Calculated properties

Calculations on the elementary step CCHCHCHC* + * → CHCHCHC* + C* on Ru(0001) with rev-vdW-DF2 (remark: this method missed its lab check) yield an activation energy (E_a) relative to the adsorbed reactant state of 1.68 eV. With r²SCAN+rVV10//rev-vdW-DF2, we obtain for decomposition of adsorbed Mo(CH₂CHCH₂)(CO) to adsorbed Mo(CH₂CHCH₂) and adsorbed CO on the Mo(321) surface (remark: the same calculation in rev-vdW-DF2 missed its lab check; the saddle has no imaginary mode on a rigid slab) an activation energy (E_a) relative to the adsorbed reactant state of 0.90 eV.